First-principles data

Crystal; Symmetry; Case; Method; Remark; Result
Ba-Pt-Ga-Sn compound BaPtGaSn2; I4mm; -; PET-MAD-S 1.6 (machine-learned potential); -; "elastic stiffness c44 37.79 GPa; Poisson's ratio (Hill) 0.281"
La-Ag-Cu-Sn compound La2Ag3CuSn4; P-4m2; neutral antisite Sn on the Ag sublattice (4-fold site), cell size N_atoms = 30; DFT (r2SCAN); -; "mean outward relaxation of the nearest neighbours around the defect 0.122 Å; maximum host-atom displacement 0.126 Å"
CdHgZnS3 (cadmium mercury zinc sulfide); P21; (100) surface, 18.1 Å thick layer; hybrid DFT (HSE06); -; ionization potential 6.4 eV
Co6Mg3AlSi2 (cobalt magnesium aluminum silicide); Immm; -; DFT (r2SCAN); -; computed electronic band gap 0.0 eV
Ir-Pt-Al compound IrPt2Al3; I4/mmm; neutral antisite Ir on the Pt sublattice (next to 8 Al and 4 Ir), pure-element reservoirs, 24-atom supercell; r2SCAN+D3(BJ)+SOC; doubtful: it includes the strain energy of another functional's geometry; formation energy 0.0 eV
Sr2AlGeAs; P21/m; -; MACE-MPA-0 (machine-learned potential); -; "Hill shear modulus 15.88 GPa; modulus of elasticity (Hill average) 40.98 GPa; Γ-point frequency of the computational cell's topmost phonon branch 364.5 1/cm; Poisson's ratio (Hill) 0.291; longitudinal acoustic velocity (polycrystalline average) 3.724 km s⁻¹; shear sound speed (polycrystalline) 2.023 km s⁻¹"
ordered Cd0.5Zn0.5S0.25Te0.75; Pm; -; HSE12s; -; "computed widest gap in the density of states around EF 1.697 eV; computed electronic gap between occupied and empty levels 1.697 eV"
RuPt4NiGe4 (ruthenium platinum nickel germanide); Amm2; neutral vacancy on the Ge sublattice (next to 6 Pt and 1 Ru), pure-element reservoirs, 30-atom supercell; optB88-vdW; doubtful: it includes the strain energy of another functional's geometry; formation energy 1.8 eV